DFT results

Calculations on C₃H₃IO₂ (#64) (P = 1 GPa) with r2SCAN+D3(BJ) (remark: doubtful) yield a hole effective mass m_h* harmonically averaged over directions of 2.663 m_0.
Calculations on CdMg4S2Se3 (I-4m2) with PBEsol (remark: doubtful) yield a hole effective mass m_h* harmonically averaged over directions of 0.610 m_0.
Calculations on MgGa₂SnN₄ (#25) with PBEsol (remark: doubtful) yield a hole effective mass m_h* harmonically averaged over directions of 1.209 m_0.
With PBEsol, we obtain for BeTe (F-43m) (+1.2% uniaxial strain along [110]) a hole effective mass m_h* harmonically averaged over directions of 0.281 m_0, an energy difference ΔE with respect to the unstrained lattice of 0.914 meV atom⁻¹ and a uniaxial stress (tension positive) of 1.222 GPa.